| compound | symmetry | functional | result | experiment |
|---|---|---|---|---|
| KNaTe | Pnma | derived from HSE06 under pressure (with r2SCAN+rVV10's cells and pressures) | magnitude of the HSE06 bandgap deformation potential a_V 3.31 eV | - |
| CuGeO3 | P2/m | r2SCAN | theoretical density 6.22 g/cm³; signed distance to the hull of all other phases (positive above) 45 meV/atom; cohesion energy 4.61 eV atom⁻¹ | CuGeO3 (Pmma): density 5.11 g/cm³ |
| KBiIn2O6 | C2/m | r2SCAN | theoretical density 5.28 g/cm³; signed distance to the hull of all other phases (positive above) 56 meV/atom; cohesion energy 4.01 eV atom⁻¹ | - |
| Na2CaCdSb2 | Pmc2_1 | r2SCAN | ΔE_f -0.8 eV atom⁻¹ | - |
| Au2MnGa | I4/mmm | r2SCAN | net magnetization 0.0 Bohr magnetons per atom | - |
| Hf3Te2 | I4/mmm | PBE | bulk modulus B_0 31 GPa | - |
| LaNiZn4 | P-6m2 | r2SCAN | calculated band-gap energy 0.0 eV | - |
| LuIr3 | Pm-3m | PBE | ΔE_f -0.5 eV atom⁻¹ | - |